Q: What does r2SCAN give for a Ge dangling bond (backed by two Ge and one Si) with added NH2 near the interface of SiO2 on relaxed Si0.25Ge0.75(001) (depth in Si₀.₂₅Ge₀.₇₅ = 0.5 Å, relative to interface 2) (remark: one site in one model; shallow levels aren't counted; a lower structure may be missing)?
A: The stable charge state for E_F from E_V to E_C in Si₀.₂₅Ge₀.₇₅ is 0.00 e.